Calculated properties

Compound; System; Functional; Remark; Initial-state chemical shift of the O 1s binding energy from its mean in the defect-free film [eV]; O 1s binding energy shift in the initial-state approximation, relative to the same atom without the defect [eV]
low-density non-crystalline InGaZnO4 (mass density 4.75 g/cm³); "O atom (bonded to 2 In and 2 Zn; 3.61 Å from the defect) at an O vacancy holding two H (charge +2; as one H on metal and a hydroxyl; the missing O was bonded to 2 In, 1 Ga and 1 Zn; nearest metals Zn at 2.0 Å, Ga at 2.1 Å, In at 2.6 Å, In at 2.7 Å and Ga at 3.3 Å)"; r2SCAN; "not checked against measurements; a learned potential made the glass; without the cell's charged background, about 0.2 eV higher per unit of positive charge; with the core hole its sign may differ"; 0.06; 0.26
amorphous multicomponent oxide with In, Ga and Zn cations in a mole ratio of 1:1:2; "O atom (bonded to 2 In and 2 Zn; 3.24 Å from the defect) at interstitial H (charge +1; as a hydroxyl; nearest metals Zn at 2.3 Å, Zn at 2.5 Å, Ga at 2.5 Å, In at 2.9 Å and Ga at 3.0 Å)"; r2SCAN; "not checked against measurements; a learned potential made the glass; without the cell's charged background, about 0.2 eV higher per unit of positive charge; with the core hole its sign may differ"; 0.11; 0.22